Within scalar-relativistic r²SCAN, an isolated pair of neutral Hf and Hg atoms (lowest electronic state found, spin-unrestricted) is found to have an expectation value of the total spin-squared operator S² at r = 1 Å of 6.01, an expectation value of the total spin-squared operator S² at r = 1.1 Å of 6.01, an expectation value of the total spin-squared operator S² at r = 1.2 Å of 6.01, an expectation value of the total spin-squared operator S² at r = 1.3 Å of 6.01, an expectation value of the total spin-squared operator S² at r = 1.4 Å of 6.01 and an expectation value of the total spin-squared operator S² at r = 1.5 Å of 6.01.